Relaxed structures from a DFT study of Mg at the coincidence interface of Ir(111) with Ti-terminated TiN(111)

They can include metastable forms and reference structures, such as a clean host or a free molecule. Learned potentials proposed many of the starting structures, and made any amorphous part.

A periodic cell (Ir95MgN39Ti52), relaxed in r2SCAN with the first 42 atoms held:
187
Lattice="10.8748 0 0 -5.4374 9.4178 0 5.4374 -3.1393 22.7769" pbc="T T T"
N 8.325 -2.415 18.509
N 11.258 -1.698 18.538
N 14.237 -1.001 18.509
N 6.295 -0.256 18.518
N 9.211 0.513 18.538
N 12.149 1.181 18.538
N 10.056 3.412 18.509
N 2.066 4.091 18.518
N 7.945 5.579 18.518
N -0.002 6.277 18.484
N 4.222 1.892 18.575
N 7.121 2.71 18.575
N 4.963 4.812 18.575
Ti 12.946 -2.128 19.702
Ti 5.066 -1.48 19.694
Ti 7.995 -0.733 19.702
Ti 10.873 -0.001 19.678
Ti 2.955 0.66 19.691
Ti 5.984 1.402 19.691
Ti 8.822 2.229 19.691
Ti 11.678 2.857 19.702
Ti 3.658 3.531 19.691
Ti 6.664 4.481 19.691
Ti 9.62 5.127 19.694
Ti 1.621 5.767 19.694
Ti 4.53 6.526 19.691
Ir 9.544 -0.803 21.832
Ir 12.232 -0.751 21.832
Ir 10.843 1.551 21.832
Ir -0.002 6.277 21.841
Ir 4.015 -0.765 21.875
Ir 6.721 -0.771 21.879
Ir 8.104 1.493 21.891
Ir 2.676 1.65 21.891
Ir 9.526 3.86 21.875
Ir 1.407 3.979 21.879
Ir 8.178 6.206 21.879
Ir 2.766 6.319 21.875
Ir 5.526 6.272 21.891
Ir 5.365 1.597 22.014
Ir 6.806 3.848 22.014
Ir 4.136 3.97 22.014
Ir -0.028 1.554 1.377
Ir 2.7 1.565 1.365
Ir 5.456 1.567 1.366
Ir 8.158 1.553 1.367
Ir -1.408 3.918 1.403
Ir 1.315 3.893 1.401
Ir 4.061 3.896 1.363
Ir 6.777 3.938 1.365
Ir 2.735 6.237 1.402
Ir -2.722 6.317 1.405
Ir -0.004 6.276 1.44
Ir 5.434 6.285 1.373
Ir 1.395 8.61 1.399
Ir 4.091 8.617 1.38
Ir -4.084 8.659 1.383
Ir -1.341 8.667 1.405
Ir 1.349 0.778 3.58
Ir 4.074 0.797 3.599
Ir 6.794 0.778 3.596
Ir 9.504 0.773 3.593
Ir -0.025 3.128 3.601
Ir 2.705 3.133 3.595
Ir 5.428 3.134 3.594
Ir 8.134 3.128 3.599
Ir -1.389 5.498 3.596
Ir 1.356 5.473 3.607
Ir 4.093 5.48 3.584
Ir 6.788 5.491 3.594
Ir 0.002 7.85 3.61
Ir 2.727 7.828 3.599
Ir 5.437 7.843 3.594
Ir -2.724 7.865 3.6
Ir 2.708 0.001 5.814
Ir 5.447 0 5.81
Ir 8.164 -0.004 5.814
Ir 10.87 -0.002 5.817
Ir 1.347 2.336 5.812
Ir 4.062 2.347 5.827
Ir 6.792 2.355 5.821
Ir 9.514 2.354 5.823
Ir -0.02 4.697 5.796
Ir 2.711 4.688 5.802
Ir 5.417 4.705 5.813
Ir 8.135 4.715 5.809
Ir 1.36 7.04 5.806
Ir 4.069 7.047 5.812
Ir -1.372 7.06 5.799
Ir 6.775 7.069 5.816
Ir 4.105 -0.772 8.009
Ir 6.826 -0.806 8.008
Ir 9.514 -0.821 8.046
Ir 12.234 -0.762 8.042
Ir 2.748 1.533 8.038
Ir 10.823 1.535 8.043
Ir 5.443 1.571 8.033
Ir 8.139 1.574 8.044
Mg 1.326 3.859 8.045
Ir 4.089 3.891 8.027
Ir 6.759 3.929 8.032
Ir 9.434 3.93 8.011
Ir 2.715 6.238 8.005
Ir -0.028 6.288 7.962
Ir 5.413 6.252 8.039
Ir 8.127 6.303 8.003
Ir 1.27 5.381 10.199
Ir -1.383 5.537 10.168
Ir 0.055 7.8 10.178
Ir 4.144 0.747 10.312
Ir 6.835 0.743 10.299
Ir 1.312 0.803 10.344
Ir -0.145 3.112 10.346
Ir 2.663 3.084 10.345
Ir 8.101 3.185 10.305
Ir 3.992 5.42 10.294
Ir 6.764 5.543 10.307
Ir 2.733 7.749 10.3
Ir -2.682 7.907 10.286
Ir 5.45 7.857 10.346
Ir 9.487 0.725 10.358
Ir 5.415 3.127 10.356
Ti 4.896 -1.401 12.497
Ti 7.925 -0.66 12.496
Ti 10.876 -0.001 12.506
Ti 2.881 0.733 12.485
Ti 5.81 1.478 12.494
Ti 8.81 2.132 12.486
Ti 0.911 2.906 12.498
Ti 3.816 3.644 12.494
Ti 6.693 4.286 12.494
Ti 9.654 4.95 12.506
Ti 1.784 5.893 12.479
Ti 4.638 6.552 12.476
Ti 7.489 7.186 12.493
N 9.602 -1.186 13.644
N 12.537 -0.515 13.645
N 10.492 1.698 13.648
N 0.475 4.609 13.62
N -1.683 6.711 13.61
N 1.217 7.527 13.611
N 4.579 0.258 13.669
N 7.514 1.001 13.673
N 2.549 2.413 13.679
N 5.439 3.14 13.704
N 8.371 3.841 13.666
N 3.367 5.327 13.666
N 6.257 6.003 13.676
Ti 6.265 -0.228 14.846
Ti 2.105 4.114 14.846
Ti 7.945 5.541 14.845
Ti 0.005 6.281 14.811
Ti 11.279 -1.698 14.866
Ti 3.332 -0.978 14.852
Ti 9.204 0.499 14.872
Ti 12.143 1.196 14.871
Ti 4.19 1.928 14.864
Ti 7.117 2.667 14.86
Ti 10.056 3.374 14.858
Ti 5.013 4.83 14.86
Ti 2.93 7.021 14.852
N 12.957 -2.185 16.087
N 5.016 -1.452 16.075
N 7.94 -0.712 16.086
N 10.875 -0.002 16.092
N 2.934 0.71 16.099
N 5.86 1.453 16.112
N 8.793 2.186 16.099
N 11.727 2.897 16.088
N 3.767 3.618 16.113
N 6.687 4.347 16.112
N 9.625 5.071 16.074
N 1.672 5.801 16.075
N 4.586 6.52 16.098
Ti 6.686 -1.926 17.323
Ti 9.607 -1.199 17.315
Ti 12.545 -0.501 17.317
Ti 4.61 0.23 17.342
Ti 7.543 0.978 17.332
Ti 10.47 1.696 17.317
Ti 2.509 2.396 17.332
Ti 8.367 3.876 17.342
Ti 0.425 4.588 17.325
Ti 3.333 5.306 17.34
Ti 6.257 6.043 17.33
Ti 9.198 6.751 17.326
Ti 5.437 3.138 17.377

A periodic cell (Ir95MgN39Ti52), relaxed in r2SCAN with the first 42 atoms held:
187
Lattice="10.8748 0 0 -5.4374 9.4178 0 5.4374 -3.1393 22.7769" pbc="T T T"
N 8.325 -2.415 18.509
N 11.258 -1.698 18.538
N 14.237 -1.001 18.509
N 6.295 -0.256 18.518
N 9.211 0.513 18.538
N 12.149 1.181 18.538
N 10.056 3.412 18.509
N 2.066 4.091 18.518
N 7.945 5.579 18.518
N -0.002 6.277 18.484
N 4.222 1.892 18.575
N 7.121 2.71 18.575
N 4.963 4.812 18.575
Ti 12.946 -2.128 19.702
Ti 5.066 -1.48 19.694
Ti 7.995 -0.733 19.702
Ti 10.873 -0.001 19.678
Ti 2.955 0.66 19.691
Ti 5.984 1.402 19.691
Ti 8.822 2.229 19.691
Ti 11.678 2.857 19.702
Ti 3.658 3.531 19.691
Ti 6.664 4.481 19.691
Ti 9.62 5.127 19.694
Ti 1.621 5.767 19.694
Ti 4.53 6.526 19.691
Ir 9.544 -0.803 21.832
Ir 12.232 -0.751 21.832
Ir 10.843 1.551 21.832
Ir -0.002 6.277 21.841
Ir 4.015 -0.765 21.875
Ir 6.721 -0.771 21.879
Ir 8.104 1.493 21.891
Ir 2.676 1.65 21.891
Ir 9.526 3.86 21.875
Ir 1.407 3.979 21.879
Ir 8.178 6.206 21.879
Ir 2.766 6.319 21.875
Ir 5.526 6.272 21.891
Ir 5.365 1.597 22.014
Ir 6.806 3.848 22.014
Ir 4.136 3.97 22.014
Ir -0.026 1.565 1.384
Ir 2.702 1.573 1.367
Ir 5.457 1.572 1.367
Ir 8.157 1.56 1.367
Ir -1.409 3.926 1.403
Ir 1.318 3.899 1.397
Ir 4.064 3.903 1.367
Ir 6.778 3.945 1.367
Ir 2.738 6.241 1.403
Ir -2.727 6.325 1.398
Ir -0.004 6.28 1.444
Ir 5.441 6.29 1.369
Ir 1.395 8.615 1.397
Ir 4.089 8.619 1.384
Ir -4.077 8.656 1.384
Ir -1.341 8.673 1.402
Ir 1.349 0.797 3.591
Ir 4.077 0.802 3.6
Ir 6.794 0.785 3.598
Ir 9.505 0.779 3.592
Ir -0.026 3.123 3.587
Ir 2.71 3.142 3.597
Ir 5.433 3.142 3.593
Ir 8.136 3.138 3.601
Ir -1.373 5.501 3.611
Ir 1.355 5.486 3.61
Ir 4.083 5.485 3.6
Ir 6.793 5.499 3.597
Ir 2.74 7.841 3.586
Ir -2.731 7.88 3.587
Ir 0.002 7.857 3.609
Ir 5.441 7.85 3.592
Ir 2.715 0.001 5.814
Ir 5.448 0.001 5.817
Ir 8.163 0.003 5.811
Ir 10.869 0.005 5.82
Ir 1.346 2.348 5.813
Ir 4.076 2.351 5.822
Ir 6.796 2.366 5.821
Ir 9.511 2.363 5.814
Ir -0.012 4.697 5.796
Ir 2.702 4.699 5.817
Ir 5.423 4.714 5.822
Ir 8.143 4.731 5.818
Ir -1.378 7.081 5.796
Ir 1.369 7.07 5.795
Ir 4.068 7.067 5.813
Ir 6.785 7.08 5.813
Ir 9.518 -0.803 8.043
Ir 12.244 -0.76 8.044
Ir 4.092 -0.729 8.008
Ir 6.842 -0.746 8.003
Ir 2.729 1.571 8.045
Ir 5.455 1.581 8.036
Ir 8.145 1.594 8.043
Ir 10.843 1.581 8.044
Ir 1.353 3.87 8.006
Ir 4.064 3.905 8.035
Ir 6.773 3.948 8.036
Ir 9.457 3.926 8.009
Ir 2.741 6.242 8.005
Mg -0.011 6.286 7.952
Ir 5.414 6.271 8.042
Ir 8.092 6.312 8.005
Ir 1.265 5.477 10.167
Ir -1.358 5.583 10.176
Ir 0.053 7.804 10.167
Ir 4.139 0.783 10.315
Ir 6.85 0.779 10.321
Ir 9.507 0.76 10.346
Ir 2.669 3.103 10.324
Ir 5.431 3.147 10.344
Ir -0.088 3.169 10.287
Ir 8.122 3.213 10.314
Ir 4.019 5.447 10.312
Ir 6.763 5.558 10.325
Ir 2.726 7.775 10.28
Ir -2.667 7.914 10.289
Ir 5.456 7.872 10.348
Ir 1.325 0.808 10.35
Ti 4.892 -1.406 12.482
Ti 7.922 -0.667 12.497
Ti 10.874 -0.008 12.505
Ti 2.878 0.728 12.487
Ti 5.804 1.473 12.497
Ti 8.797 2.121 12.485
Ti 0.9 2.88 12.498
Ti 3.814 3.641 12.498
Ti 6.691 4.284 12.499
Ti 9.64 4.926 12.481
Ti 1.788 5.867 12.479
Ti 4.639 6.548 12.486
Ti 7.489 7.184 12.496
N 9.598 -1.19 13.646
N 12.535 -0.52 13.647
N 10.486 1.69 13.647
N 0.468 4.595 13.604
N -1.685 6.706 13.605
N 1.22 7.512 13.6
N 4.577 0.249 13.669
N 7.508 0.993 13.678
N 2.545 2.409 13.679
N 5.437 3.135 13.707
N 8.364 3.833 13.67
N 3.371 5.319 13.671
N 6.257 6 13.681
Ti 6.262 -0.24 14.843
Ti 2.101 4.106 14.846
Ti 7.947 5.537 14.845
Ti 0.001 6.272 14.793
Ti 11.277 -1.7 14.87
Ti 3.331 -0.981 14.855
Ti 9.202 0.495 14.868
Ti 12.14 1.193 14.869
Ti 4.187 1.922 14.864
Ti 7.111 2.66 14.862
Ti 10.052 3.37 14.854
Ti 5.011 4.824 14.863
Ti 2.926 7.015 14.853
N 12.957 -2.189 16.087
N 5.015 -1.458 16.071
N 7.939 -0.716 16.086
N 10.873 -0.004 16.093
N 2.933 0.707 16.1
N 5.858 1.448 16.112
N 8.791 2.182 16.099
N 11.725 2.894 16.086
N 3.765 3.614 16.113
N 6.687 4.344 16.113
N 9.625 5.068 16.072
N 1.668 5.797 16.072
N 4.584 6.517 16.1
Ti 6.684 -1.93 17.324
Ti 9.605 -1.201 17.316
Ti 12.545 -0.502 17.317
Ti 4.609 0.23 17.342
Ti 7.541 0.975 17.331
Ti 10.469 1.694 17.316
Ti 2.509 2.394 17.331
Ti 8.365 3.874 17.342
Ti 0.425 4.588 17.325
Ti 3.333 5.305 17.341
Ti 6.257 6.042 17.331
Ti 9.199 6.748 17.325
Ti 5.436 3.137 17.379

A periodic cell (Ir95MgN39Ti52), relaxed in r2SCAN with the first 42 atoms held:
187
Lattice="10.8748 0 0 -5.4374 9.4178 0 5.4374 -3.1393 22.7769" pbc="T T T"
N 8.325 -2.415 18.509
N 11.258 -1.698 18.538
N 14.237 -1.001 18.509
N 6.295 -0.256 18.518
N 9.211 0.513 18.538
N 12.149 1.181 18.538
N 10.056 3.412 18.509
N 2.066 4.091 18.518
N 7.945 5.579 18.518
N -0.002 6.277 18.484
N 4.222 1.892 18.575
N 7.121 2.71 18.575
N 4.963 4.812 18.575
Ti 12.946 -2.128 19.702
Ti 5.066 -1.48 19.694
Ti 7.995 -0.733 19.702
Ti 10.873 -0.001 19.678
Ti 2.955 0.66 19.691
Ti 5.984 1.402 19.691
Ti 8.822 2.229 19.691
Ti 11.678 2.857 19.702
Ti 3.658 3.531 19.691
Ti 6.664 4.481 19.691
Ti 9.62 5.127 19.694
Ti 1.621 5.767 19.694
Ti 4.53 6.526 19.691
Ir 9.544 -0.803 21.832
Ir 12.232 -0.751 21.832
Ir 10.843 1.551 21.832
Ir -0.002 6.277 21.841
Ir 4.015 -0.765 21.875
Ir 6.721 -0.771 21.879
Ir 8.104 1.493 21.891
Ir 2.676 1.65 21.891
Ir 9.526 3.86 21.875
Ir 1.407 3.979 21.879
Ir 8.178 6.206 21.879
Ir 2.766 6.319 21.875
Ir 5.526 6.272 21.891
Ir 5.365 1.597 22.014
Ir 6.806 3.848 22.014
Ir 4.136 3.97 22.014
Ir -0.026 1.561 1.377
Ir 2.7 1.572 1.365
Ir 5.459 1.573 1.363
Ir 8.16 1.559 1.364
Ir -1.408 3.926 1.402
Ir 1.318 3.9 1.397
Ir 4.063 3.904 1.365
Ir 6.78 3.947 1.365
Ir 2.738 6.244 1.403
Ir -2.727 6.327 1.401
Ir -0.004 6.281 1.44
Ir 5.442 6.294 1.367
Ir 1.397 8.615 1.397
Ir 4.095 8.622 1.377
Ir -4.081 8.659 1.378
Ir -1.343 8.671 1.403
Ir 1.349 0.798 3.584
Ir 4.08 0.806 3.59
Ir 6.798 0.787 3.594
Ir 9.507 0.781 3.589
Ir -0.024 3.134 3.593
Ir 2.712 3.141 3.596
Ir 5.434 3.142 3.585
Ir 8.136 3.136 3.594
Ir -1.373 5.5 3.608
Ir 1.361 5.487 3.603
Ir 4.084 5.487 3.591
Ir 6.79 5.499 3.594
Ir 2.732 7.841 3.598
Ir -2.721 7.876 3.599
Ir 0.007 7.863 3.605
Ir 5.439 7.853 3.587
Ir 2.715 0 5.792
Ir 5.452 0.016 5.809
Ir 8.169 0.011 5.811
Ir 10.871 0.008 5.818
Ir 1.352 2.347 5.811
Ir 4.078 2.355 5.815
Ir 6.796 2.368 5.816
Ir 9.509 2.362 5.813
Ir -0.023 4.714 5.782
Ir 2.712 4.694 5.81
Ir 5.436 4.72 5.799
Ir 8.136 4.728 5.804
Ir -1.37 7.082 5.794
Ir 1.367 7.066 5.8
Ir 4.075 7.065 5.815
Ir 6.782 7.079 5.803
Ir 6.835 -0.775 8.004
Ir 9.525 -0.798 8.047
Ir 12.244 -0.755 8.034
Ir 4.107 -0.748 8.005
Ir 2.727 1.56 8.001
Ir 5.448 1.593 8.033
Ir 8.147 1.591 8.041
Ir 1.316 3.91 7.992
Ir 4.092 3.917 8.007
Ir 6.773 3.946 8.026
Ir 9.473 3.954 8.003
Ir 2.715 6.228 8.019
Ir -0.01 6.288 7.959
Ir 5.424 6.269 8.032
Ir 8.127 6.323 8.005
Ir 10.856 1.585 8.053
Mg 2.655 3.1 10.142
Ir 1.279 5.474 10.184
Ir -1.374 5.573 10.169
Ir 0.054 7.838 10.174
Ir 4.166 0.772 10.319
Ir 6.856 0.784 10.311
Ir -0.132 3.147 10.305
Ir 5.459 3.145 10.35
Ir 8.125 3.225 10.313
Ir 4.03 5.458 10.304
Ir 6.769 5.559 10.31
Ir 2.742 7.769 10.293
Ir -2.678 7.95 10.293
Ir 1.313 0.791 10.356
Ir 9.516 0.758 10.357
Ir 5.461 7.873 10.365
Ti 4.899 -1.425 12.505
Ti 7.914 -0.669 12.496
Ti 10.861 -0.014 12.521
Ti 2.864 0.694 12.48
Ti 5.801 1.47 12.496
Ti 8.781 2.118 12.486
Ti 0.852 2.869 12.52
Ti 3.862 3.669 12.546
Ti 6.701 4.29 12.5
Ti 9.647 4.932 12.496
Ti 1.788 5.861 12.502
Ti 4.64 6.552 12.498
Ti 7.494 7.176 12.493
N 2.554 2.41 13.637
N 0.469 4.595 13.622
N -1.684 6.698 13.616
N 1.218 7.512 13.616
N 9.592 -1.191 13.655
N 12.53 -0.529 13.654
N 4.576 0.241 13.67
N 7.504 0.991 13.684
N 10.474 1.692 13.657
N 5.436 3.137 13.709
N 8.365 3.832 13.673
N 3.378 5.323 13.682
N 6.259 6.002 13.684
Ti 6.264 -0.238 14.849
Ti 2.104 4.095 14.843
Ti 7.946 5.539 14.849
Ti 0.001 6.27 14.814
Ti 11.279 -1.699 14.877
Ti 3.331 -0.987 14.858
Ti 9.198 0.496 14.873
Ti 12.153 1.202 14.854
Ti 4.174 1.917 14.856
Ti 7.104 2.663 14.864
Ti 10.044 3.369 14.864
Ti 5.017 4.828 14.879
Ti 2.929 7.011 14.856
N 12.957 -2.189 16.09
N 5.014 -1.459 16.076
N 7.938 -0.716 16.09
N 10.873 -0.001 16.093
N 2.932 0.706 16.099
N 5.854 1.449 16.113
N 8.786 2.181 16.102
N 11.726 2.891 16.087
N 3.763 3.611 16.112
N 6.688 4.344 16.118
N 9.623 5.067 16.078
N 1.67 5.793 16.077
N 4.586 6.519 16.105
Ti 6.683 -1.928 17.327
Ti 9.602 -1.202 17.323
Ti 12.544 -0.502 17.317
Ti 4.61 0.229 17.342
Ti 7.543 0.976 17.334
Ti 10.472 1.691 17.316
Ti 2.508 2.393 17.334
Ti 8.365 3.874 17.343
Ti 0.426 4.586 17.326
Ti 3.33 5.305 17.344
Ti 6.257 6.042 17.333
Ti 9.198 6.748 17.328
Ti 5.435 3.134 17.38

A slab (Ir95MgN39Ti52, net moment 8.3 μB), relaxed in r2SCAN with the first 42 atoms held:
187
Lattice="10.8748 0 0 -5.4374 9.4178 0 0 0 33.45" pbc="T T F"
N 9.21 0.513 12.511
N 1.273 1.18 12.511
N 4.221 1.892 12.548
N 7.12 2.71 12.548
N -0.82 3.412 12.482
N 2.065 4.091 12.491
N 4.962 4.812 12.548
N -2.931 5.579 12.491
N -0.003 6.277 12.458
N 2.887 7.002 12.482
N 5.82 7.72 12.511
N -2.076 8.417 12.482
N 0.857 9.162 12.491
Ti 2.953 0.66 13.664
Ti 5.983 1.402 13.664
Ti 8.821 2.228 13.664
Ti 0.802 2.857 13.676
Ti 3.657 3.531 13.664
Ti 6.663 4.481 13.664
Ti -1.256 5.127 13.667
Ti 1.619 5.767 13.667
Ti 4.529 6.525 13.664
Ti -3.367 7.29 13.676
Ti -0.372 7.937 13.667
Ti 2.556 8.684 13.676
Ti 5.435 9.417 13.651
Ir -0.034 1.551 15.805
Ir -1.351 3.859 15.848
Ir -0.003 6.277 15.814
Ir 2.764 6.319 15.848
Ir 4.106 8.614 15.805
Ir -4.081 8.667 15.805
Ir -1.423 8.653 15.848
Ir 8.103 1.493 15.865
Ir 2.675 1.649 15.865
Ir 1.406 3.979 15.853
Ir -2.698 6.206 15.853
Ir 5.525 6.271 15.865
Ir 1.283 8.647 15.853
Ir 5.364 1.596 15.988
Ir 6.804 3.847 15.988
Ir 4.135 3.97 15.988
Ti 2.924 0.724 6.503
Ti 5.852 1.449 6.509
Ti 8.778 2.172 6.503
Ti 0.834 2.896 6.502
Ti 3.762 3.62 6.509
Ti 6.687 4.344 6.509
Ti -1.259 5.067 6.503
Ti 1.672 5.795 6.503
Ti 4.598 6.518 6.503
Ti -3.351 7.243 6.502
Ti -0.424 7.969 6.503
Ti 2.506 8.693 6.502
Ti 5.434 9.417 6.5
N 4.599 0.241 7.615
N 7.526 0.968 7.615
N -0.419 1.69 7.61
N 2.51 2.411 7.615
N 5.434 3.138 7.619
N 8.36 3.863 7.615
N 0.416 4.585 7.61
N 3.343 5.31 7.615
N 6.267 6.034 7.615
N -1.678 6.76 7.61
N 1.252 7.486 7.61
N 4.178 8.21 7.61
N -3.768 8.931 7.61
Ti 9.199 0.485 8.817
Ti 1.255 1.204 8.817
Ti 4.185 1.93 8.829
Ti 7.106 2.66 8.829
Ti -0.842 3.381 8.82
Ti 2.087 4.098 8.818
Ti 5.013 4.824 8.829
Ti -2.935 5.556 8.818
Ti -0.003 6.277 8.812
Ti 2.925 6.998 8.82
Ti 5.85 7.725 8.817
Ti -2.091 8.452 8.82
Ti 0.839 9.177 8.818
N 2.929 0.716 10.066
N 5.856 1.452 10.076
N 8.784 2.179 10.066
N 0.84 2.892 10.06
N 3.763 3.615 10.076
N 6.683 4.346 10.075
N -1.259 5.07 10.055
N 1.67 5.793 10.054
N 4.589 6.518 10.066
N -3.356 7.239 10.06
N -0.421 7.968 10.055
N 2.506 8.7 10.06
N 5.434 9.416 10.063
Ti 4.613 0.233 11.319
Ti 7.543 0.978 11.312
Ti -0.409 1.695 11.296
Ti 2.509 2.392 11.312
Ti 8.36 3.878 11.319
Ti 0.423 4.585 11.31
Ti 3.329 5.301 11.319
Ti 6.251 6.043 11.312
Ti -1.68 6.753 11.309
Ti 1.249 7.491 11.309
Ti 4.168 8.217 11.297
Ti -3.768 8.919 11.296
Ti 5.434 3.138 11.352
Ir 1.344 0.804 18.113
Ir 9.502 0.763 18.112
Ir 0.006 3.152 18.119
Ir -1.343 5.479 18.135
Ir 1.357 5.517 18.149
Ir 6.834 5.472 18.149
Ir -2.714 7.832 18.117
Ir -0.025 7.837 18.136
Ir 2.699 7.847 18.118
Ir 5.457 7.848 18.114
Ir 4.032 0.783 18.153
Ir 6.756 0.76 18.15
Ir 5.435 3.137 18.192
Ir 8.175 3.102 18.154
Ir 2.712 3.183 18.151
Ir 4.093 5.53 18.156
Ir 8.152 0.003 20.34
Ir 9.522 2.339 20.342
Ir 1.359 2.352 20.339
Ir -1.372 7.056 20.34
Ir 4.081 7.08 20.341
Ir 6.795 7.06 20.34
Ir -2.738 9.412 20.342
Ir 5.435 9.416 20.331
Ir 6.796 2.344 20.37
Ir 4.07 2.354 20.361
Ir 0.003 4.702 20.354
Ir 2.728 4.722 20.363
Ir 5.445 4.712 20.361
Ir 8.163 4.691 20.35
Ir 1.354 7.077 20.354
Ir -0.022 9.416 20.351
Ir -0.005 1.566 22.574
Ir 2.716 1.566 22.577
Ir 5.437 1.568 22.585
Ir 8.154 1.568 22.584
Ir -1.354 3.923 22.559
Ir 1.357 3.918 22.568
Ir 4.069 3.928 22.567
Ir 6.797 3.919 22.584
Ir -2.723 6.274 22.568
Ir -0.006 6.279 22.562
Ir 2.719 6.283 22.569
Ir 5.437 6.279 22.576
Ir -4.083 8.632 22.576
Ir -1.363 8.633 22.569
Ir 1.358 8.627 22.559
Ir 4.076 8.636 22.574
Ir 1.357 0.783 24.78
Ir 4.094 0.793 24.791
Ir 6.795 0.806 24.818
Ir 9.497 0.794 24.794
Ir -0.005 3.145 24.766
Ir 2.721 3.146 24.765
Ir 5.455 3.127 24.818
Ir 8.137 3.126 24.816
Ir -1.355 5.483 24.762
Ir 1.357 5.494 24.78
Ir 4.072 5.487 24.767
Ir 6.796 5.471 24.79
Ir -2.72 7.843 24.776
Ir 0.005 7.846 24.762
Ir 5.435 7.849 24.781
Ir 2.705 7.85 24.765
Ir -1.305 2.339 26.947
Ir 4.02 2.337 26.947
Ir -0.018 4.697 26.942
Ir 2.734 4.699 26.942
Ir -2.706 4.76 26.946
Ir 5.421 4.764 26.946
Ir -1.359 7.059 26.95
Ir 1.358 7.083 26.941
Ir -0.043 9.377 26.945
Ir 2.757 9.377 26.948
Ir 2.723 0.001 26.953
Ir 10.87 0 26.956
Ir 1.359 2.356 26.954
Ir 4.072 7.061 26.953
Ir 6.793 7.055 26.953
Mg 6.794 2.353 27.446
